Computed values

crystal  symmetry  method  result
CsBr2F11  I4/mcm  r²SCAN  in-plane (ab) electron effective mass 3.9 m_e
BaAgMgF6  C2/m  r²SCAN  elastic constant C46 -4.7 GPa
orthorhombic Y₂Cu₄Zn₅  Immm  r²SCAN  cell volume per atom 16 Å³/atom
cubic Ti₂WZn  Fm3̄m  r²SCAN  N(EF) 0.94 per eV per atom
rhombohedral CsNaLiP  R3m  r2SCAN+rVV10 shifted to the HSE06 gap  n(0) 2.50; electronic dielectric constant 6.24; index of refraction n for 589 nm light 3.03; birefringence Δn at long wavelengths 0.114; Δn(589 nm) 0.373; photon energy at which the direct absorption coefficient reaches 1 μm⁻¹ 0.81 eV
monoclinic PdPt₃Te₈  C2/m  r2SCAN+rVV10  mean Bader basin volume V_Bader of Pd 18.5 Å^3; mean Bader basin volume V_Bader of Pt 21.0 Å^3; mean Bader basin volume V_Bader of Te 27.0 Å^3
orthorhombic Fe₂IrCu  Cmmm  r²SCAN  density of states at the Fermi level with spin-orbit coupling 0.53 per eV per atom; cohesive energy per atom with spin-orbit coupling (SOC) 4.92 eV atom⁻¹
monoclinic ScGa₂MoO₆  C2/c  r2SCAN+U  electron DOS mass mde 0.45 m_e; effective density of states in the conduction band at 300 K 7.7e+18 cm⁻³; splitting between the lowest CB and the next like-spin CB 0.91 eV; hole effective mass 5.5 m_e; valence-band density-of-states effective mass 4.5 m_e; effective density of states in the valence band at 300 K 2.4e+20 cm⁻³